At the DFT-r2SCAN level, the P interstitial in Sc2AsS (R-3m) (remark: with one S atom pushed out of its site, with the framework broken) shows a P–host binding energy for a single guest atom of -2.68 eV. According to DFT-r2SCAN, interstitial P in Hf4TiN5 (R-3m) (remark: with one N atom pushed out of its site) has a P–host binding energy for a single guest atom of -5.68 eV and a ΔV on adding one P atom of 22.2 Å3. At the DFT-r2SCAN level, the P interstitial in Nb14S5 (Pnma) shows a P–host binding energy for a single guest atom of -0.54 eV, a ΔV on adding one P atom of 18.0 Å3 and a Δμ_tot of the cell upon incorporation of a single P atom of 0.00 μ_B. At the DFT-PBEsol level, interstitial P in Hf2ZrNi4Si4 (Immm) shows a P–host binding energy for a single guest atom of -1.74 eV, a ΔV on adding one P atom of 17.6 Å3 and a Δμ_tot of the cell upon incorporation of a single P atom of 0.00 μ_B. At the DFT-r2SCAN level, the P interstitial in thortveitite-type Sc2Ge2O7 (remark: with the framework broken) shows a P–host binding energy for a single guest atom of -3.74 eV. According to DFT-r2SCAN, the P interstitial in wurtzite-derived BeSiN2 has a P–host binding energy for a single guest atom of -9.47 eV, a ΔV on adding one P atom of 22.5 Å3 and a Δμ_tot of the cell upon incorporation of a single P atom of 1 μ_B. According to DFT-r2SCAN, the P interstitial in Nb4N5 (I4/m) (remark: with one Nb atom pushed out of its site, with the framework broken) has a P–host binding energy for a single guest atom of -3.69 eV. At the DFT-r2SCAN level, the P interstitial in HfTaN2 (Pbcm) (remark: with one N atom pushed out of its site) shows a P–host binding energy for a single guest atom of -5.62 eV and a ΔV on adding one P atom of 20.7 Å3. At the DFT-r2SCAN level, the P interstitial in Al7C3N3 (P63mc) shows a P–host binding energy for a single guest atom of -3.05 eV, a ΔV on adding one P atom of 2.3 Å3 and a Δμ_tot of the cell upon incorporation of a single P atom of 0.00 μ_B. According to DFT-r2SCAN, the P interstitial in Ti4GeN2 (Cmcm) (remark: with one N atom pushed out of its site, with the framework broken) has a P–host binding energy for a single guest atom of -2.29 eV. According to DFT-r2SCAN, the P interstitial in Ti2SiC (P63/mmc) (remark: sensitive to the k-mesh) has a P–host binding energy for a single guest atom of -0.83 eV. According to DFT-r2SCAN, interstitial P in MnNi15Zn4 (P4/mmm) has a P–host binding energy for a single guest atom of 0.10 eV, a ΔV on adding one P atom of 17.5 Å3 and a Δμ_tot of the cell upon incorporation of a single P atom of -3.35 μ_B.